HSE06 run on tetragonal SrRh2SiGe (#107) finished: density of states within about 0.4 eV of the Fermi level = 0.242 states/eV per atom
HSE06 run on SrRh2P2 (I4/mmm), As substituting for P, 1 in 10 finished: density of states within about 0.4 eV of the Fermi level = 0.450 states/eV per atom